Computed values

- low-density amorphous InGaZnO4 (4.75 g/cm³), O atom (bonded to 2 Ga and 1 Zn at 1.80 to 2.06 Å), pristine, quenched model 3: LAK on r²SCAN geometries (remark: such values missed their lab check; a learned potential made the glass; the sign means little, as η is near 1) ¹⁷O NMR quadrupolar coupling parameter C_Q -3.73 MHz
- amorphous indium gallium zinc oxide with an atomic ratio of In:Ga:Zn = 3:1:2, O atom (bonded to 1 In and 3 Zn; 2.92 Å from the defect) at interstitial H (charge +1; as a hydroxyl; nearest metals Zn at 2.3 Å, Zn at 2.5 Å, Zn at 2.5 Å, In at 2.6 Å and In at 2.7 Å): HSE06 on r²SCAN geometries (remark: such values missed their lab check; a learned potential made the glass) ¹⁷O NMR quadrupolar coupling parameter C_Q 2.23 MHz
- amorphous indium-zinc oxide (1:1 In:Zn), O atom (bonded to 3 In and 1 Zn; 3.63 Å from the defect) at interstitial H (charge +1; as a hydroxyl; nearest metals Zn at 2.3 Å, Zn at 2.5 Å, In at 2.7 Å, Zn at 2.7 Å and In at 2.9 Å): r²SCAN (remark: such values missed their lab check; a learned potential made the glass; includes a lasting rearrangement of the glass) ¹⁷O NMR quadrupolar coupling parameter C_Q 2.52 MHz, electric field gradient asymmetry parameter 0.72